Calculated properties

| Compound | Space group | Case | Method | Remark | Result |
|---|---|---|---|---|---|
| ordered PtSe$_{1.6}$Te$_{0.4}$ | P$\bar{3}$m1 | bromine replacing selenium (site 3 of 4), 1 out of 24 | BEEF-vdW | - | electronic DOS in a window of about ±0.4 eV centered on the Fermi energy 0.289 states/eV per atom |
| ZrTaIr$_{2}$ | P4/mmm | ruthenium replacing iridium, 1 out of 16 | DFT (PBEsol) | - | electronic DOS in a window of about ±0.4 eV centered on the Fermi energy 0.741 states/eV per atom |
| Ta$_{2}$Rh$_{5}$Ni | Pbam | iron replacing nickel, 1 out of 4 | DFT (PBEsol) | - | electronic DOS in a window of about ±0.4 eV centered on the Fermi energy 0.653 states/eV per atom; spin polarization near the Fermi level -2.38 %; largest atomic spin magnetic moment 2.061 Bohr magnetons |
| ScHf$_{4}$In$_{5}$ | P4/mmm | - | r2SCAN+rVV10 | - | electronic DOS in a window of about ±0.4 eV centered on the Fermi energy 0.621 states/eV per atom |
| UIrSn | P$\bar{6}$2m | - | DFT (r2SCAN) | - | electronic DOS in a window of about ±0.4 eV centered on the Fermi energy 0.869 states/eV per atom; spin polarization near the Fermi level 66.06 %; largest atomic spin magnetic moment 2.171 Bohr magnetons |
| Ca$_{2}$Pd$_{3}$Sb$_{4}$ | I4/mmm | - | rev-vdW-DF2 | - | electronic DOS in a window of about ±0.4 eV centered on the Fermi energy 0.414 states/eV per atom |
| CuF$_{3}$ | Im$\bar{3}$ | neutral native copper interstitial, 32-atom host supercell | TM | - | electronic DOS in a window of about ±0.4 eV centered on the Fermi energy 0.455 states/eV per atom |
| RuCo$_{2}$NiAl$_{4}$ | P4/mmm | neutral aluminum vacancy, 32-atom host supercell | OFR2 | doubtful: the average over energy may be far from the value at the Fermi level itself, and can even change the other way | electronic DOS in a window of about ±0.4 eV centered on the Fermi energy 0.542 states/eV per atom |
| CuPd6AuSn4 | P-3m1 | Mg substituting for Au, 1 in 4 | DFT (PBEsol) | - | electronic DOS in a window of about ±0.4 eV centered on the Fermi energy 0.339 states/eV per atom |
| Y$_{3}$NiZn$_{2}$Al$_{3}$ | P$\bar{6}$2m | - | BEEF-vdW | - | electronic DOS in a window of about ±0.4 eV centered on the Fermi energy 0.660 states/eV per atom |
| Ca5Sn2Sb | Fmmm | Zn substituting for Sn, 1 in 8 | r2SCAN+SOC | - | electronic DOS in a window of about ±0.4 eV centered on the Fermi energy 0.394 states/eV per atom |
| Hf$_{6}$TiC$_{4}$N$_{3}$ | R3m | oxygen replacing nitrogen (site 3 of 3), 1 out of 12 | DFT (r2SCAN) | doubtful | electronic DOS in a window of about ±0.4 eV centered on the Fermi energy 0.226 states/eV per atom |
| Mg2Au2Ag | P4/mbm | neutral Au-on-Mg antisite, 30-atom cell | DFT (PBEsol) | - | electronic DOS in a window of about ±0.4 eV centered on the Fermi energy 0.291 states/eV per atom |
| U3Bi4 | I-43d | Sn substituting for Bi, 6.25% Sn | DFT-LDA | - | electronic DOS in a window of about ±0.4 eV centered on the Fermi energy 2.964 states/eV per atom; spin polarization near the Fermi level 79.71 %; total spin magnetic moment of the cell 24.12 Bohr magnetons; largest atomic spin magnetic moment 1.908 Bohr magnetons |
| Sc$_{4}$Rh$_{2}$CoZn | R$\bar{3}$m | titanium replacing scandium (next to 1 Co, 4 Rh, 6 Sc and 3 Zn), 1 out of 16 | optB88-vdW | - | electronic DOS in a window of about ±0.4 eV centered on the Fermi energy 0.586 states/eV per atom |
| TiCrP$_{8}$ | C2 | - | hybrid DFT (HSE06) | doubtful | electronic DOS in a window of about ±0.4 eV centered on the Fermi energy 0.177 states/eV per atom; largest atomic spin magnetic moment 2.134 Bohr magnetons |